Computed values

Task: estimate the r²SCAN result for interstitial O in Ba3YCu4O8 in P4/mmm.
Answer: binding energy (BE) of one additional O atom 0.98 eV, change in cell volume induced by one extra oxygen atom -1.2 Å^3, O-induced change in net cell magnetic moment (one atom added) -0.26 Bohr magnetons and absolute value of the volume change upon addition of a single oxygen atom 1.2 Å^3

Task: estimate the r2SCAN+U result for an O interstitial in tetragonal Sr6Mn2Fe2O13 in #123.
Answer: binding energy (BE) of one additional O atom 0.63 eV, change in cell volume induced by one extra oxygen atom -1.3 Å^3, O-induced change in net cell magnetic moment (one atom added) 0.00 Bohr magnetons and absolute value of the volume change upon addition of a single oxygen atom 1.3 Å^3

Q: What does r2SCAN+U give for interstitial O in Ba2LaFe3O8 in P4/mmm?
A: The binding energy (BE) of one additional O atom is 0.28 eV, the change in cell volume induced by one extra oxygen atom is -3.5 Å^3, the O-induced change in net cell magnetic moment (one atom added) is 0.01 Bohr magnetons and the absolute value of the volume change upon addition of a single oxygen atom is 3.5 Å^3.

Q: What does r²SCAN give for interstitial O in Ti3Sb in Pm-3n?
A: The binding energy (BE) of one additional O atom is 4.41 eV, the change in cell volume induced by one extra oxygen atom is 7.8 Å^3 and the O-induced change in net cell magnetic moment (one atom added) is -3.04 Bohr magnetons.